compound	symmetry	system	theory	remark	electron effective mass [m_e]
Zn3PbCd6S2Te8	P1	-	DFT-PBEsol	-	0.13
Ba2Si3O8	P2_1	biaxially strained by -0.75% in the (001) plane	DFT-r2SCAN	-	0.47
RbKC2O2	Cmcm	[010] axis strained uniaxially by +3%	mBJ	-	0.72
AsOF	Cc	-	DFT-r2SCAN	-	0.88
Ga4Al2P3As3	Pm	-	DFT-r2SCAN	doubtful	0.20
ordered In0.2Ga0.8P	Cm	in the InGa4As5 lattice	DFT-PBEsol	-	0.04
Y2Si2Se7	C2/m	-	DFT-r2SCAN	-	0.33
C2H6Zn	P2_1/c	pressure: 4 GPa	TASK	-	0.86
K2AgAuSe2	C2/m	on the lattice of K2AgAuS2	DFT-r2SCAN	-	0.39
C16H4Cl4N4	P-1	at 4 GPa	DFT (LDA)	-	1.40
GaBN2	P-4m2	[110] axis strained uniaxially by +2%	DFT (LDA)	doubtful: the result may have an error that comes from the set-up or the analysis	0.46
CuGaSi2O6	R3	ε_biax = +2% in the (0001) plane, all other strains zero	DFT (LDA)	-	0.36
Ga2Al5P4As3	R3m	biaxially strained by +0.5% in the (10-10) plane	DFT-PBEsol	doubtful	0.34
Sr2Bi2O2Se3	C2/m	biaxially strained by -1.5% in the (001) plane	DFT-PBEsol	-	0.44
YBO2Se	Cmc2_1	[010] axis strained uniaxially by +1.2%	SG4	-	2.11
KLaSn2O6 (potassium lanthanum tin oxide)	P4/mmm	[100] axis strained uniaxially by -1.2%	DFT-r2SCAN	-	0.24